Calculated properties

| Compound | Space group | Theory | Result | observed |
|---|---|---|---|---|
| AsSeCl | P21/c | r2SCAN+D4 | net moment 0.00 μB per atom | - |
| Ca3P2 | C2/m | r2SCAN | energy of formation -1.33 eV per atom | Ca3P2 (phase not stated): formation enthalpy = -120.5 kcal/mol |